DFT results

wurtzite MgO (space group P63mc), (10-10) surface, 14.3 Å film by r²SCAN+D3(BJ) (remark: doubtful: it includes the strain energy of another functional's geometry) -> surface energy σ 1.69 J/m^2; vs experimental value: MgO (Fm-3m): mean surface energy = 1 J/m² (298 K, in vacuum or inert gas)
SiC(10-10) slab (space group P63/mmc), 9.9-Å-thick slab by WC (remark: doubtful: it includes the strain energy of another functional's geometry) -> surface energy σ 3.27 J/m^2; vs experimental value: SiC (hexagonal, P63mc): mean surface energy = 3 J/m²
Na3PS4(001) slab (space group I-43m), 13.8-Å-thick slab by PBE+D3(BJ) (remark: doubtful: it includes the strain energy of another functional's geometry) -> surface energy σ 0.49 J/m^2
tetragonal γ-LiAlO2(001) slab, 9.4-Å-thick slab by revTPSS (remark: doubtful: it includes the strain energy of another functional's geometry) -> surface energy σ 1.60 J/m^2
Li4WO4(101) slab (space group I4/m), 11.7-Å-thick slab by PET-OMat-S (machine-learned potential) -> surface energy σ 0.40 J/m^2
IrCoCdSi(110) slab (space group P4mm), 6.0-Å-thick slab by DFT (PBEsol) -> surface energy σ 1.87 J/m^2
ordered CdS0.5Se0.5(100) slab (space group P4/nmm), 4.0-Å-thick slab by PET-OMat-S (machine-learned potential) -> surface energy σ 0.29 J/m^2
LiBGeO4(100) slab (space group I-4), 9.0-Å-thick slab by DFT (PBEsol) -> surface energy σ 1.51 J/m^2